Simulation summary

SrRu2GeAs in I4mm | HSE03 | density of states within about 0.4 eV of the Fermi level 0.403 states/eV per atom
CaPd2Zn2 in P4/mbm, Pt substituting for Pd, 1 in 12 | vdW-DF3-opt2 | density of states within about 0.4 eV of the Fermi level 0.340 states/eV per atom